First-principles data

DFT (r2SCAN) run on PtRhMn6 in No. 123, (110) face finished: surface energy = 1.94 J m⁻²
DFT (r2SCAN) run on AlNi2Gd2 in No. 71, (011) face finished: surface energy = 1.26 J m⁻²
DFT (r2SCAN) run on SnAu2MgS4 in No. 3, (001) face finished: surface energy = 0.23 J m⁻²
DFT (r2SCAN) run on L10 CrPt in P4/mmm, (201) surface finished: surface energy = 2.31 J m⁻²
r²SCAN+rVV10 run on InSnF3 in Cm, (110) surface finished: surface energy = 0.34 J m⁻²
DFT (r2SCAN) run on Al3IrZr2 in No. 166, (01-12) face finished: surface energy = 2.07 J m⁻²
DFT (r2SCAN) run on SnSr2O4 in No. 138, (001) face finished: surface energy = 0.84 J m⁻²
DFT (r2SCAN) run on InCo3N in No. 221, (111) face finished: surface energy = 1.47 J m⁻²
DFT (r2SCAN) run on Mn6Si2B in No. 189, (10-10) face finished: surface energy = 2.10 J m⁻²
DFT (r2SCAN) run on Al2Cu2SeS3 in No. 5, (001) face finished: surface energy = 0.56 J m⁻²
r²SCAN+U run on Ga2MnF6 in No. 15, (10-1) face (remark: perhaps lowered by a distortion) finished: surface energy = 0.48 J m⁻²
r²SCAN+U run on Cr2Ba2TlF11 in No. 139, (102) face finished: surface energy = 0.41 J m⁻²
r²SCAN+rVV10 run on Bi2Hf3Sb in No. 63, (010) face finished: surface energy = 0.93 J m⁻²
DFT (r2SCAN) run on V4Bi6BaO20 in No. 2, (-111) face finished: surface energy = 0.52 J m⁻²
DFT (r2SCAN) run on FeMnSi2 in No. 4, (001) face finished: surface energy = 1.89 J m⁻²
DFT (r2SCAN) run on V5Ti in No. 12, (21-1) face finished: surface energy = 2.22 J m⁻²
r²SCAN+rVV10 run on GaMgAgSe3 in No. 8, (51-2) face finished: surface energy = 0.52 J m⁻²
r²SCAN+rVV10 run on Ba2GaSbS5 in Pnma, (100) surface finished: surface energy = 0.48 J m⁻²
DFT (r2SCAN) run on Ga6Fe6Nd in No. 71, (110) face finished: surface energy = 1.65 J m⁻²
DFT (r2SCAN) run on SnCuZr in No. 62, (101) face finished: surface energy = 1.42 J m⁻²
DFT (r2SCAN) run on GaCuGeS4 in No. 82, (100) face finished: surface energy = 0.72 J m⁻²
DFT (r2SCAN) run on Zr5AgBi3 in P63/mcm, (11-22) surface finished: surface energy = 1.23 J m⁻²
DFT (r2SCAN) run on orthorhombic perovskite FeSmO3, (001) face finished: surface energy = 1.39 J m⁻²
DFT (r2SCAN) run on Ni2Nb8O15 in C2/c, (20-3) surface (remark: may be polar) finished: surface energy = 1.15 J m⁻²